Computed values

Calculations on Pt3Co3Ru3V2Ta (P-1) with r²SCAN yield a mean separation ⟨d⟩ between tantalum and its 12 closest neighbors of 2.676 Å.

Calculations on Pt10TaHf (C2/m) with r²SCAN yield a mean separation ⟨d⟩ between tantalum and its 12 closest neighbors of 2.781 Å and a mean separation ⟨d⟩ between hafnium and its 12 closest neighbors of 2.799 Å.